| crystal | space group | theory | remark | heat of formation [eV atom⁻¹] |
|---|---|---|---|---|
| Co3 Ge4 Mo1 | R3 | rMS-RPBEl | doubtful: it includes the strain energy of another functional's geometry | -0.16 |
| Pt1 Rh1 Sc1 Y1 | P4mm | r²SCAN+SOC | - | -1.11 |